DFT results

The reaction HCl(g) → Cl(surface) + 1/2 H2(g) on Ir(111) surface carrying 1.3 adsorbed chlorine atoms per nm², with no termination before adsorption (surface unit cell of 0.76 nm²) was studied in rev-vdW-DF2//r2SCAN+rVV10 (remark: r2SCAN+rVV10 missed its lab check), where its ΔEr averaged over coverage from 0 to this value equals -0.92 eV.